Computed values

GFN1-xTB (tight binding) run on In₄GaP₃As₂ (R3m), (0001) plane strained biaxially by -1.2% finished: strain-induced change in total energy = 2.454 meV per atom, avg. in-plane stress (+ = tension) = -1.284 GPa
MEAM (force field) run on Cu3Au-type PdCu₃, (001) plane strained biaxially by +2% finished: strain-induced change in total energy = 3.592 meV per atom, avg. in-plane stress (+ = tension) = 2.279 GPa
PET-OMat-S (machine-learned potential) run on Ti₃Ta₅C₄ (P3m1), (0001) plane strained biaxially by -3% finished: strain-induced change in total energy = 34.98 meV per atom, avg. in-plane stress (+ = tension) = -14.50 GPa
rev-vdW-DF2 run on ZrWS₂ (Pmm2), uniaxial [010] strain of -1% (remark: doubtful) finished: strain-induced change in total energy = 1.224 meV per atom
r2SCAN meta-GGA run on Ti₄Co₇Ge₃Si₃ (R3m), (0001) plane strained biaxially by -1% finished: strain-induced change in total energy = 3.506 meV per atom, avg. in-plane stress (+ = tension) = -4.425 GPa
CHGNet 0.3.0 (machine-learned potential) run on FeB (Pnma), -4.5% uniaxial strain along [100], other dimensions held finished: strain-induced change in total energy = 12.91 meV per atom, uniaxial stress (tension positive) = -12.36 GPa
PET-OMat-S (machine-learned potential) run on AgCrS2 (R3m), +1% biaxial strain in the (0001) plane finished: strain-induced change in total energy = 1.247 meV per atom, avg. in-plane stress (+ = tension) = 1.066 GPa
r2SCAN+D3(BJ) run on TiSiO4 (P2), +1.5% uniaxial strain along [001] finished: strain-induced change in total energy = 0.387 meV per atom, uniaxial stress (tension positive) = 0.600 GPa
Stillinger-Weber (force field) run on Hg₄Zn₄S₇Se (P3m1), uniaxial [0001] strain of -1.5% finished: strain-induced change in total energy = 1.485 meV per atom, uniaxial stress (tension positive) = -1.369 GPa
PET-OMat-S (machine-learned potential) run on SnGe₃Se₄ (C2/m), (001) plane strained biaxially by +1% finished: strain-induced change in total energy = 1.383 meV per atom, avg. in-plane stress (+ = tension) = 0.895 GPa
PET-MAD-S 1.6 (machine-learned potential) run on InGaAsSb (Pmm2), (001) plane strained biaxially by +2.4% finished: strain-induced change in total energy = 7.526 meV per atom, avg. in-plane stress (+ = tension) = 1.717 GPa
MACE-MPA-0 (machine-learned potential) run on BiIn₃O₆ (R3), (112̄0)-plane biaxial strain: +2%, cell clamped out of plane finished: strain-induced change in total energy = 9.479 meV per atom, avg. in-plane stress (+ = tension) = 5.158 GPa
DFT (PBEsol) run on GeSi3O8 (C2/m), -0.8% biaxial strain in the (001) plane finished: strain-induced change in total energy = 1.782 meV per atom, avg. in-plane stress (+ = tension) = -4.008 GPa
MACE-MPA-0 (machine-learned potential) run on Li₆CdZn (R3̄m), (0001) plane strained biaxially by -2.4% finished: strain-induced change in total energy = 3.231 meV per atom, avg. in-plane stress (+ = tension) = -1.257 GPa
BLYP run on Li₂TaNbO₆ (I4mm), (001) plane strained biaxially by +0.75% finished: strain-induced change in total energy = 1.002 meV per atom, avg. in-plane stress (+ = tension) = 1.882 GPa
PET-OMat-S (machine-learned potential) run on rhombohedral barium titanium oxide, (0001) plane strained biaxially by +1% finished: strain-induced change in total energy = 2.217 meV per atom, avg. in-plane stress (+ = tension) = 2.549 GPa
r2SCAN meta-GGA run on Na₆PBi (P6̄m2), (0001)-plane biaxial strain: +2.25%, cell clamped out of plane finished: strain-induced change in total energy = 7.184 meV per atom, avg. in-plane stress (+ = tension) = 1.276 GPa
r2SCAN meta-GGA run on Cu2CdSnO4 (C2/m), +0.75% biaxial strain in the (001) plane finished: strain-induced change in total energy = 1.023 meV per atom, avg. in-plane stress (+ = tension) = 1.704 GPa
DFT (PBEsol) run on tetragonal PbTiO3 (P4mm), +0.8% uniaxial strain along [110] finished: strain-induced change in total energy = 0.503 meV per atom, uniaxial stress (tension positive) = 1.412 GPa
CHGNet 0.3.0+D3(BJ) (machine-learned potential) run on 4H-zinc(II) sulfide, (0001)-plane biaxial strain: +3%, cell clamped out of plane finished: strain-induced change in total energy = 18.90 meV per atom, avg. in-plane stress (+ = tension) = 4.595 GPa
DFT (PBEsol) run on Si₅C₃Ge₂ (Cm), ε = +3.6% along [001], all other strain components zero (remark: doubtful) finished: strain-induced change in total energy = 13.21 meV per atom
DFT (PBE) run on rutile TiO2 (P42/mnm), +1.5% biaxial strain in the (100) plane, other dimensions held finished: strain-induced change in total energy = 7.473 meV per atom, avg. in-plane stress (+ = tension) = 7.271 GPa
DFT (PBE) run on BaPbOS (R3m), ε = +2% along [0001], all other strain components zero finished: strain-induced change in total energy = 1.892 meV per atom, uniaxial stress (tension positive) = 1.325 GPa
r2SCAN meta-GGA run on PbSnO₂ (R3m), (0001) plane strained biaxially by +3% finished: strain-induced change in total energy = 10.55 meV per atom, avg. in-plane stress (+ = tension) = 2.897 GPa